When Ni₅GdSi₃ (space group Pnma, No. 62) is calculated with r2SCAN meta-GGA, the highest spin moment in any atom-centred sphere is 7.05 Bohr magnetons and the stabilization energy of the best altermagnetic state over the best competing magnetic state is -0.6 meV per magnetic atom.
When Mg4In15Ga (space group P4/mmm) is calculated with r2SCAN meta-GGA, the ε1 at 633 nm is -43 and the ε″(633 nm) is 14.